- Sr4BaO5 in #12: HSE computed least direct gap 4.44 eV, computed band gap with spin-orbit coupling 4.36 eV
- CuPd3Ca4 in #25, magnesium interstitial defect (Mg_{i}): r²SCAN (remark: with one Pd atom pushed out of its site) voltage for one added Mg atom -0.33 V, volume that one added Mg atom takes up 27.4 Å³
- Al2Zn2S5 in #4: G0W0@r2SCAN (with r2SCAN's spin-orbit coupling added) computed least direct gap by G0W0 with spin-orbit coupling 4.82 eV, computed excess of the least direct gap over the band gap by G0W0 with spin-orbit coupling 0.00 eV
- L12 Al3Ho, (221)-oriented surface: r²SCAN surface energy 1.2 J/m2
- T2-Al2MgC2, (0001)-oriented surface: r²SCAN ionization energy 4.0 eV
- rocksalt rubidium bromide in #225: HSE computed least direct gap 5.53 eV, computed band gap with spin-orbit coupling 5.36 eV; vs experiment: band gap 7.2 eV (rock salt, mostly low-temperature values), band gap 7.4 eV (rocksalt)
- Ga2Ce5Ge in #140: r²SCAN (remark: the magnetic order is undecided) largest atomic moment 1.23 μB, magnetisation 0.39 T, size of the spin polarisation at Fermi level 43 %, lead of parallel spins over the best other order 1 meV per magnetic atom
- Ir4Ni5 in #139: r²SCAN shear modulus 134 GPa, Young's modulus 347 GPa
- Heusler AlNi2Sc, compare: mixture: RPBE against the same mixture relaxed again energy in RPBE above the mixture of its competing phases -5 meV per atom
- Pt12Mn3Ta in #123, (113)-oriented surface: r²SCAN surface energy 2.0 J/m2
- Al7InScLa7O24 in #1: r2SCANh formation energy -3.5 eV/atom
- Ga3Y2Si in #25: r²SCAN (remark: 86% if the elements aren't told apart) share of the equilibrium shape on its main form of face 58 %
- MgAl2GeN4 in Pmn21, (110) surface: G0W0@r2SCAN, with the vacuum from r2SCAN ionisation energy by G0W0 6.81 eV, electron affinity by G0W0 1.33 eV
- Ni3O4 in #65: r²SCAN density 5.84 g/cm³, energy above competing phases 10 meV/atom, cohesive energy 4.73 eV/atom
- Cr3Si-type HgZr3: r²SCAN net magnetic moment 0.0 μB/atom
- Bi16AuSc15S48 in R3, (01-15) surface: r²SCAN (remark: may be polar) surface energy 0.5 J/m2